## (111) surface of iridium with 25% of its fcc hollows occupied by oxygen in a 2×2 superstructure, surface Ir atom (bonded to 9 Ir, and to C and Al of the adsorbate; 1.1 Å below the adsorbate-free surface's top heavy atom) beside reacted AlMe2Cl (split into CH3AlCl (on Ir and O) and CH3 (on O)), adsorbed at a surface density of 0.98 × 10¹⁴ per cm²
r2SCAN+rVV10 results
remark: other products may be lower
shortest Ir-Ir bond distance: 2.72 Å
maximum Ir–Ir bond length: 2.82 Å
substrate–adsorbate bond distance d(Ir–C): 2.18 Å
substrate–adsorbate bond distance d(Ir–Al): 2.62 Å